* tetragonal AcAgTe2 (P-42_1m): r2SCAN+rVV10 ε(0) 15
* NaZnN3Te (Aem2): DFT-r2SCAN heat of formation 0.5 eV atom⁻¹